First-principles data

When Ca3YAlTi3O12 (Pc, No. 7) is calculated with B3LYP, the net magnetic moment μ is 0.00 Bohr magnetons per atom.

We ran DFT-r2SCAN on Sc3Zr2Co4Pd6Al5 (I-4m2, No. 119) and found that its compression modulus is 142 GPa.

We ran DFT-r2SCAN on the (321) surface of Co9Si4B2 (I-42m, No. 121) and found that its surface energy per unit area is 2.45 J/m2.

When Mg3B2N4 (P21/c, No. 14) is calculated with DFT-r2SCAN, the formation energy from the elements is -1.10 eV/atom.